DFT results

GaInO$_4$Zn (R3m, No. 160), magnesium interstitial, ordered model, charge +2, no free-carrier scattering, 1e20 defects/cm³, averaged over directions by r²SCAN + T-matrix and Boltzmann transport (remark: this method missed its lab check on dopants that give free carriers; the defect's scattering is probably a little low; the real, disordered material conducts heat much less well) -> lattice thermal conductivity at 300 K (with only the defect's force-constant change, as if it had no mass) 19.5 W/(m K)